DFT results

Task: estimate the DFT (LDA) result for molybdenum phosphide (MoP) (P63/mmc, #194) (+1% (0001) biaxial strain).
Answer: softest optical mode frequency at q = 0 (negative if unstable) 180.6 cm⁻¹

Q: What does DFT-PBEsol give for Ir2 Mg1 Sc4 (R-3m, #166)?
A: The softest optical mode frequency at q = 0 (negative if unstable) is 78.81 cm⁻¹.

Task: estimate the rVV10 result for C18H10Br2N2O4 (P21/c, #14) (remark: doubtful: the cell's symmetry or starting geometry may have kept it from a lower structure).
Answer: softest optical mode frequency at q = 0 (negative if unstable) 26.95 cm⁻¹

Task: estimate the PET-OMat-S (machine-learned potential) result for ordered PdGeTe0.5Se0.5 (P21, #4).
Answer: softest optical mode frequency at q = 0 (negative if unstable) 69.04 cm⁻¹

Q: What does MACE-MPA-0 (machine-learned potential) give for O6 Sr2 Ta1 Zr1 (R-3, #148)?
A: The softest optical mode frequency at q = 0 (negative if unstable) is -29.98 cm⁻¹.

Task: estimate the DFT-PBEsol result for ordered NbPdGe0.5Si0.5 (Pmc21, #26).
Answer: softest optical mode frequency at q = 0 (negative if unstable) 98.36 cm⁻¹

Task: estimate the EAM (force field) result for Zr4W (I4/m).
Answer: softest optical mode frequency at q = 0 (negative if unstable) 86.14 cm⁻¹

Task: estimate the PET-OMat-S (machine-learned potential) result for Co7 Pd1 Pt4 (P-1, #2).
Answer: softest optical mode frequency at q = 0 (negative if unstable) 72.78 cm⁻¹

Task: estimate the MACE-MPA-0 (machine-learned potential) result for Al1 Cu1 Mg2 S4 (I-42m, #121).
Answer: softest optical mode frequency at q = 0 (negative if unstable) 81.71 cm⁻¹

Task: estimate the DFT-r2SCAN result for LiNiGa6 (P4/mmm).
Answer: softest optical mode frequency at q = 0 (negative if unstable) 54.79 cm⁻¹

Q: What does DFT-PBEsol give for BaAl4 (I4/mmm) (-1.5% biaxial strain in the (001) plane)?
A: The softest optical mode frequency at q = 0 (negative if unstable) is 89.42 cm⁻¹.

Task: estimate the BEEF-vdW result for Co2 Ru1 Ta1 (P4/mmm, #123) (+1.2% strain applied along the [100] axis).
Answer: softest optical mode frequency at q = 0 (negative if unstable) 136.4 cm⁻¹

Q: What does PET-OMat-S (machine-learned potential) give for Ag3 Nb5 (Cmm2, #35)?
A: The softest optical mode frequency at q = 0 (negative if unstable) is 10.06 cm⁻¹.

Q: What does HISS give for Ba1 Ca1 Pb1 (P4/nmm, #129)?
A: The softest optical mode frequency at q = 0 (negative if unstable) is 48.23 cm⁻¹.

Q: What does SevenNet-0 (machine-learned potential) give for Ag3 Al1 Ni3 Ru1 (R3m, #160)?
A: The softest optical mode frequency at q = 0 (negative if unstable) is 45.87 cm⁻¹.

Q: What does DFT-PBEsol give for Ag2 Mg1 Sn1 (P4/mmm, #123)?
A: The softest optical mode frequency at q = 0 (negative if unstable) is 76.54 cm⁻¹.

Q: What does PET-OMat-S (machine-learned potential) give for Hf2 Ir1 Si2 (P4/mbm, #127)?
A: The softest optical mode frequency at q = 0 (negative if unstable) is 77.68 cm⁻¹.

Q: What does DFT-PBEsol give for ordered Mg0.5Zn0.5O (I-42d, #122)?
A: The softest optical mode frequency at q = 0 (negative if unstable) is 148.4 cm⁻¹, the orientationally averaged electronic relative permittivity ε_r,∞ is 3.764 and the orientationally averaged refractive index in the long-wavelength limit is 1.940.

Task: estimate the DFT-PBEsol result for trigonal Se (P3221).
Answer: softest optical mode frequency at q = 0 (negative if unstable) 126.8 cm⁻¹

Task: estimate the DFT-PBEsol result for Cd1 N2 Ti1 (I-42d, #122).
Answer: softest optical mode frequency at q = 0 (negative if unstable) 103.0 cm⁻¹, orientationally averaged electronic relative permittivity ε_r,∞ 8.093, orientationally averaged refractive index in the long-wavelength limit 2.845 and linear birefringence (e-ray index minus o-ray index) 0.061

Task: estimate the DFT-PBEsol result for ordered Mg0.75Zn0.25Se0.5Te0.5 (Pmm2, #25).
Answer: softest optical mode frequency at q = 0 (negative if unstable) 45.77 cm⁻¹

Q: What does DFT-PBEsol give for Al5 Ni1 Ru4 (C2/m, #12)?
A: The softest optical mode frequency at q = 0 (negative if unstable) is 141.1 cm⁻¹.

Task: estimate the MACE-MPA-0 (machine-learned potential) result for Al1 Cu1 Se4 Sn1 (Imma, #74).
Answer: softest optical mode frequency at q = 0 (negative if unstable) 52.41 cm⁻¹

Q: What does HSE12s give for Ag1 Zn5 (Cmmm, #65)?
A: The softest optical mode frequency at q = 0 (negative if unstable) is 80.62 cm⁻¹.

Q: What does EAM (force field) give for Fe8 Mg1 Ta3 (R3m, #160)?
A: The softest optical mode frequency at q = 0 (negative if unstable) is 98.00 cm⁻¹.

Task: estimate the SevenNet-0 (machine-learned potential) result for Cd3ZnS2Te2 (P3m1).
Answer: softest optical mode frequency at q = 0 (negative if unstable) 22.17 cm⁻¹

Task: estimate the PET-OMat-S (machine-learned potential) result for Cu1 Nb9 (Cmmm, #65).
Answer: softest optical mode frequency at q = 0 (negative if unstable) 22.32 cm⁻¹

Task: estimate the DFT-PBEsol result for Ba2 Ga1 O6 Ta1 (Fm-3m, #225).
Answer: softest optical mode frequency at q = 0 (negative if unstable) 126.1 cm⁻¹

Task: estimate the SevenNet-0 (machine-learned potential) result for Hf1 Mg1 Sb2 Ti2 (I4mm, #107).
Answer: softest optical mode frequency at q = 0 (negative if unstable) 54.89 cm⁻¹

Q: What does AM05 give for Ca2 Ge1 Zn1 (Fm-3m, #225)?
A: The softest optical mode frequency at q = 0 (negative if unstable) is 95.41 cm⁻¹.

Q: What does rVV10 give for Br2 C1 Se4 (Pna21, #33) (under an applied pressure of 1 GPa)?
A: The softest optical mode frequency at q = 0 (negative if unstable) is 18.42 cm⁻¹.

Task: estimate the DFT-HSE06 result for Au6 Sc1 Zn1 (P4/mmm, #123).
Answer: softest optical mode frequency at q = 0 (negative if unstable) 47.20 cm⁻¹